DFT results

Within ωB97M-V//ωB97X-D3(BJ), the gas-phase ion-pair formation e⁻ + c-C4H7F → C4H6F⁺ (SMILES F[C]1CCC1) + H⁻ + e⁻ (parent molecule: fluorocyclobutane) (remark: not checked against measurements) is found to have a thermodynamic threshold energy at 0 K of 10.43 eV.